Calculated properties

bare monoclinic-phase HfO$_{2}$ (001) substrate, Cl atom (in Cl4Ta; bonded to Ta; one of 2 alike) of reacted TaCl5 (split into Cl4Ta (on Hf and O) and Cl (on Hf)), at a coverage of 0.95/nm² by HSE06 ΔSCF on r2SCAN+rVV10 geometries (remark: not checked against measurements; the surface is metastable, as it has a lower form; other products may be lower) -> E$_{B}$(Cl 2p3/2) minus mean E$_{B}$ of the 5 Cl bonded to Ta in gaseous TaCl$_{5}$ -2.00 eV
clean In$_{0.5}$Ga$_{0.5}$As(110), Cl atom (bonded to Ga of the surface) of reacted SiCl4 (split into Cl3Si (on As) and Cl (on Ga)), at a coverage of 0.69/nm² by PBEsol ΔSCF on r2SCAN+rVV10 geometries (remark: not checked against measurements; the alloy is an ordered stand-in; other products may be lower) -> Cl 2p3/2 binding energy shift relative to Cl bonded to Si in gas-phase SiCl$_{4}$ -3.90 eV
bare (111)-oriented copper surface, Cl atom (bonded to W) of intact adsorbed WCl5, at a coverage of 1.14/nm² by RPBE ΔSCF on r2SCAN+rVV10 geometries (remark: not checked against measurements; may be in another magnetic state; a charge-transfer final state, so the main line may lie higher) -> Cl 2p3/2 BE shift (after adding the work function of the surface without adsorbates, reference: Cl attached to H in HCl vapor) -5.42 eV
amorphous InGaZnO4 with 6.9 OH per nm², Cl atom (in ClH2OSi; bonded to Si; accepting an H bond from O) of the adsorbed product of the step O-SiHCl2* + H2O → O-SiHCl(OH)* + HCl (earlier: SiHCl3 binds at O-H and loses Cl as HCl), coverage 0.86 per nm² by r2SCAN ΔSCF on r2SCAN+rVV10 geometries (remark: not checked against measurements; one small patch, and a learned potential made the glass; the surface is metastable, as it has a lower form; the product may have lower forms) -> Cl 2p3/2 binding energy shift relative to Cl bonded to Si in gas-phase SiHCl$_{3}$ -2.18 eV, initial-state contribution to the Cl 2p3/2 core-level shift relative to Cl bonded to Si in gas-phase SiHCl$_{3}$ -0.83 eV, final-state component ΔE$_{final}$ of the Cl 2p3/2 shift from Cl bonded to Si in SiHCl$_{3}$ gas -1.35 eV
bare (111)-oriented platinum surface, Cl atom (bonded to 3 Pt of the surface; one of 2 alike) of the adsorbed product of the step WCl4* → WCl3* + Cl* (earlier: WCl5 dissociates at its bond to Cl), at a coverage of 0.94/nm² by RPBE ΔSCF on r2SCAN+rVV10 geometries (remark: not checked against measurements; the program warned about the relaxation's electronic state; the product may have lower forms) -> Cl 2p3/2 BE shift (after adding the work function of the surface without adsorbates, reference: Cl attached to H in HCl vapor) -3.46 eV
Si(100)-(2×1), with one OH and one H on each dimer, and every OH on the same side of the row, Cl atom (bonded to Si of the surface) of reacted GeCl4 (split into Cl3Ge (on Si) and Cl (on Si)), coverage 0.85 per nm² by PBEsol ΔSCF on r2SCAN+rVV10 geometries (remark: not checked against measurements; the surface is metastable, as it has a lower form; includes a rearrangement of the slab; other products may be lower) -> Cl 2p3/2 binding energy shift relative to Cl bonded to Ge in gas-phase GeCl$_{4}$ -2.86 eV
bare amorphous Al$_{2}$O$_{3}$ substrate, Cl atom (in Cl3Zr; bonded to Zr, and to Al of the surface) of reacted ZrCl4 (split into Cl3Zr (on Al and O) and Cl (on Al)), at a coverage of 0.90/nm² by PBEsol ΔSCF on r2SCAN+rVV10 geometries (remark: not checked against measurements; one small patch, and a learned potential made the glass; other products may be lower) -> Cl 2p3/2 binding energy shift relative to Cl bonded to Zr in gas-phase ZrCl$_{4}$ -0.01 eV
NH$_{2}$/H-terminated AlN(10$\bar{1}$0) (one NH$_{2}$ on each top-layer Al, one H on each top-layer N), Cl atom (bonded to Zr; one of 4 alike) of intact adsorbed ZrCl4, at a coverage of 1.08/nm² by PBEsol ΔSCF on r2SCAN+rVV10 geometries (remark: not checked against measurements) -> Cl 2p3/2 binding energy shift relative to Cl bonded to Zr in gas-phase ZrCl$_{4}$ -3.51 eV